α-cristobalite SiO2(101) with 4.9 NH2 per nm², etch step (*O)3Si(OH) + H2O(g) → (*O)2Si(OH)2 + *OH (H2O breaking the Si-O back bond), 1.63 nm² cell / RPBE//r²SCAN+rVV10 (remark: r2SCAN+rVV10 missed its lab check on barriers; a higher saddle may lie on the way; the surface is metastable, as it has a lower form) / E(TS) − E(adsorbed reactants) 1.92 eV / relative TS energy (separated reactants = 0) 1.67 eV / energy barrier for the reverse reaction 1.26 eV